HSE06 ΔSCF on r²SCAN+rVV10 geometries run on H–Ge(111) (one Ge–H bond per top-layer atom), surface Ge atom (bonded to 4 Ge; 0.8 Å below the surface's top heavy atom; one of 9 alike) (remark: a 3p hole stands in for the 3d one) finished: Ge 3d5/2 BE (vs. E_vac, one-point calibration to experiment) = 33.89 eV, Ge 3d5/2 binding energy shift relative to the substrate peak = 0.07 eV
r²SCAN ΔSCF on r²SCAN+rVV10 geometries run on H/Si₀.₅Ge₀.₅(100)-(2×1) with two H per dimer, one on each atom, surface Ge atom (bonded to 3 Si, and to Mo of the adsorbate; level with the adsorbate-free surface's top heavy atom) beside reacted MoO2Cl2 (split into Cl2HMoO (with H from the slab, on Ge) and O (on Si)), surface coverage 0.82 nm⁻² (remark: its lab check passed, but had no case like this; one random arrangement of the alloy; a 3p hole stands in for the 3d one; other products may be lower) finished: Ge 3d5/2 core ionization energy (relative to the vacuum level of the surface with no adsorbate, calibrated using one experimental peak) = 33.77 eV, Ge 3d5/2 binding energy shift relative to the substrate peak = 0.14 eV, ΔBE_initial(Ge 3d5/2) vs. substrate peak = 0.08 eV, final-state component of the Ge 3d5/2 CLS (referenced to the substrate line) = 0.06 eV